DFT results

Calculations on Cs2Sb (No. 62) (based on the r²SCAN-rVV10 crystal structure) with DD-r²SCANH with spin-orbit coupling yield a calculated electronic band gap of 1.18 eV.